Si(100) 2×1 with both atoms of every dimer bearing one H, etch step (*Si)2Si(OH)2 + HF(g) → (*Si)SiF(OH)2 + *SiH (HF breaking the Si-Si back bond; once the site has reacted with 1 H2O), lateral cell area of 1.18 nm² by r²SCAN+rVV10 => Si-F distance at the transition state (a bond that the reaction forms) 2.01 Å, Si-H distance at the transition state (a bond that the reaction forms) 1.74 Å, F-H distance at the transition state (a bond that the reaction breaks) 1.25 Å, Si-Si distance at the transition state (a bond that the reaction breaks) 2.70 Å, lower bound on the transition state's imaginary frequency 872 cm-1
(101)-oriented α-cristobalite SiO2 with 4.9 single surface silanol groups per square nanometer, etch step (*O)2SiF2 + CF4(g) → (*O)SiF3 + *OCF3 (CF4 breaking the Si-O back bond; once the site has reacted with 1 HF), periodic slab with a lateral area of 1.63 nm² by r²SCAN+rVV10 => Si-F distance at the transition state (a bond that the reaction forms) 1.71 Å, O-C distance at the transition state (a bond that the reaction forms) 2.47 Å, F-C distance at the transition state (a bond that the reaction breaks) 2.27 Å, Si-O distance at the transition state (a bond that the reaction breaks) 1.74 Å
Si0.5Ge0.5(100)-(2×1) with one F per dimer atom, etch step (*Ge)2(*GeF)SiF + HF(g) → (*Ge)2SiF2 + *GeHF (HF breaking the Si-Ge dimer bond), starting geometry around one Si atom: Si-F bond of 1.59 Å, Si-Ge bonds of 2.38, 2.39 and 2.46 Å, in a cell of 1.22 nm² by r²SCAN+rVV10 (remark: one random arrangement of the alloy) => Si-F distance at the transition state (a bond that the reaction forms) 1.92 Å, Ge-H distance at the transition state (a bond that the reaction forms) 2.17 Å, F-H distance at the transition state (a bond that the reaction breaks) 0.99 Å, Si-Ge distance at the transition state (a bond that the reaction breaks) 3.03 Å, lower bound on the transition state's imaginary frequency 301 cm-1
amorphous Al2O3 bearing 7.2 fluorine atoms per square nanometer, reaction SiMe3(NMe2) → SiMe3* + NMe2* (SiMe3(NMe2) = (dimethylamino)trimethylsilane), lateral cell area: 1.11 nm² by r²SCAN+rVV10 (remark: one patch of a glass that a learned potential made; the slab has a lower form) => Si-F distance at the transition state (a bond that the reaction forms) 1.90 Å, N-Al distance at the transition state (a bond that the reaction forms) 1.92 Å, Si-N distance at the transition state (a bond that the reaction breaks) 2.09 Å, lower bound on the transition state's imaginary frequency 61 cm-1
NH2/NH-terminated a-Si3N4 (4.3 NH2 nm⁻², 4.3 NH nm⁻²), etch step (*N)3Si(NH2) + HF(g) + H2O(g) → (*N)3SiF + H2O(g) + NH3(g) (HF replacing NH2, with H2O as the proton's relay), Si site with initial Si-N bond lengths of 1.72, 1.75, 1.77 and 1.77 Å, cleavage of the 1.72 Å bond, 1.16 nm² surface cell by r²SCAN+rVV10 (remark: one patch of a glass that a learned potential made; one site of one small amorphous model; the saddle covers only a later part of the step; the surface is metastable, as it has a lower form) => Si-F distance at the transition state (a bond that the reaction forms) 1.68 Å, O-H distance at the transition state (a bond that the reaction forms) 0.97 Å, N-H distance at the transition state (a bond that the reaction forms) 1.01 Å, F-H distance at the transition state (a bond that the reaction breaks) 1.90 Å, O-H distance at the transition state (a bond that the reaction breaks) 3.50 Å, Si-N distance at the transition state (a bond that the reaction breaks) 2.43 Å